DFT results

| crystal | symmetry | case | theory | result |
|---|---|---|---|---|
| ordered PdNi3Ge3.5Si0.5 | Pm, No. 6 | +0.5% biaxial strain in the (001) plane | PBEsol | D(E) averaged from about 0.4 eV below to about 0.4 eV above E_F 0.300 states/eV per atom; strain-induced change in total energy 0.443 meV per atom; mean in-plane stress σ_∥ (positive = tensile) 1.183 GPa |
| GeSSe | P3m1, No. 156 | - | PET-OMAD-S+D3(BJ) (machine-learned potential) | E_form -0.30 eV/atom |
| ordered Mg0.25Zn0.75O | P3m1, No. 156 | +2.4% biaxial strain in the (0001) plane, other dimensions held | rigid-ion Morse (force field) | strain-induced change in total energy 13.13 meV per atom; mean in-plane stress σ_∥ (positive = tensile) 7.048 GPa |
| MoSiZr | P-62m, No. 189 | at 3 GPa | PBEsol | volume per atom 16.2 Å3/atom |